Simulation summary

| formula | symmetry | functional | result |
|---|---|---|---|
| orthorhombic Mg2PbSnSe4 | Pmm2, orthorhombic | SCAN+rVV10 | electron effective mass 0.20 electron masses |
| monoclinic Na3Li2InO4 | C2, monoclinic | MACE-MPA-0 (machine-learned potential) | formation energy -1.54 eV per atom |